Simulation summary

compound; symmetry; case; method; RPBE energy relative to the lower-energy structure reported for its trial [meV atom⁻¹]
HfNiGe; Pnma; compare: structure; RPBE against the same structure; 1
ZrPd2Zn; Fm-3m; compare: structure; RPBE against the same structure; 26